At the r2SCAN+U level, Co₈O₃₂S₇W in Cmm2, No. 35 shows a formation energy of -1.6 eV per atom.
According to r2SCAN+D4, Cl₂O₁₁Ta₅ in Amm2, No. 38 has a formation energy of -2.9 eV per atom.
At the r2SCAN level, Fe₉Sn₇ in R3̄m, No. 166 shows a formation energy of 0.1 eV per atom.
At the r2SCAN+rVV10 level, Ac₂CaTe₆Zr in P2₁/c, No. 14 shows a formation energy of -1.6 eV per atom.
According to r2SCAN+rVV10, Bi₂KNaO₈Ti₂ in P2₁, No. 4 has a formation energy of -2.4 eV per atom.
At the r2SCAN level, As₄Mo₁₁Ta₂ in C2/m, No. 12 shows a formation energy of -0.1 eV per atom.
At the r2SCAN level, Co₂Si₂Y in I4/mmm, No. 139 shows a formation energy of -0.8 eV per atom.
According to r2SCAN+D4, BiAs (bismuth arsenide) in R32, No. 155 has a formation energy of 0.1 eV per atom.
According to r2SCAN, GdAg4Ir3(SO4)8 in C2/m has a formation energy of -1.3 eV per atom.
At the r2SCAN level, AlCaRh in Pnma, No. 62 shows a formation energy of -0.7 eV per atom.
According to HSE06+D3, ISY in R3m, No. 160 has a formation energy of -2.0 eV per atom.
At the r2SCAN+U level, O₇W₂Y₂ in I4₁/a, No. 88 shows a formation energy of -2.9 eV per atom.
According to r2SCAN, CMg₆Zr₂ in P3̄m1, No. 164 has a formation energy of -0.3 eV per atom.
At the HSEsol level, GeInO₁₀TiTl₃ in P2₁/m, No. 11 shows a formation energy of -1.5 eV per atom.
At the r2SCAN level, Nb2Si in I4/mcm shows a formation energy of -0.6 eV per atom.
At the HSE06 level, Cu₇Ge₄InMn₄Se₁₆ in P1, No. 1 shows a formation energy of -0.5 eV per atom.
At the r2SCAN level, CLi₂₅N₂₃Zr₁₂ in P1, No. 1 shows a formation energy of -1.2 eV per atom.
According to r2SCAN, Al₇CuZr₄ in P2/m, No. 10 has a formation energy of -0.6 eV per atom.
According to r2SCAN+D4, CuB24N24 in P-31m has a formation energy of -1.3 eV per atom.
According to HSE06, double perovskite Ba2MgWO6 in Fm-3m has a formation energy of -2.8 eV per atom.
At the PBEsol level, KNbF₆ (potassium hexafluoroniobate(V)) in Fm3̄m, No. 225 shows a formation energy of -3.2 eV per atom.
At the r2SCAN level, C₅Si₃ in I4̄2m, No. 121 shows a formation energy of 0.1 eV per atom.
According to r2SCANh, RuZn16Ge8Si7As32 in P-4 has a formation energy of -0.3 eV per atom.
According to r2SCAN, N₂₁Na₂Sb₆Sc₂₄ in C2/m, No. 12 has a formation energy of -1.8 eV per atom.
According to r2SCAN, GeRuSm in I4/mmm, No. 139 has a formation energy of -0.8 eV per atom.
At the r2SCAN+rVV10 level, Te₃Zr₂ in R3̄, No. 148 shows a formation energy of -1.1 eV per atom.
At the r2SCAN level, B₈Nb₇Ru₆ in Immm, No. 71 shows a formation energy of -0.5 eV per atom.
At the r2SCAN level, La₂SeSn in R3̄m, No. 166 shows a formation energy of -1.6 eV per atom.
According to r2SCAN+rVV10, BrFeN₇₀W₄ in P1, No. 1 has a formation energy of 0.5 eV per atom.
At the r2SCAN level, B₂O₆SnV in R3̄, No. 148 shows a formation energy of -2.3 eV per atom.
According to r2SCAN+rVV10, Ba₂Cl₆Mg in P3̄, No. 147 has a formation energy of -2.7 eV per atom.
At the r2SCAN level, MnN₂Ti in P2/c, No. 13 shows a formation energy of -1.2 eV per atom.